{"formula": "VMoS2Se2", "sg": "P-6m2", "xc": "DFT (LDA)", "electronic density of states near the Fermi level (within about 0.2 eV) [states/eV per atom]": 0.463, "near-EF spin polarization [%]": -3.48, "largest on-site spin moment [Bohr magnetons]": 0.377}
{"formula": "TaVRe", "sg": "Imma", "xc": "DFT-PBEsol", "atomic volume [Å³/atom]": 15.3}
{"formula": "WTaTe4", "sg": "P-6m2", "xc": "rev-vdW-DF2", "electronic density of states near the Fermi level (within about 0.2 eV) [states/eV per atom]": 0.545, "G_VRH [GPa]": 27.65, "polycrystalline Young's modulus (Hill) [GPa]": 67.07, "C11 [GPa]": 116.2, "C12 [GPa]": 33.23, "C13 [GPa]": 12.86}
{"formula": "TeMoO6", "sg": "P4mm", "xc": "WC", "atomic volume [Å³/atom]": 14.4}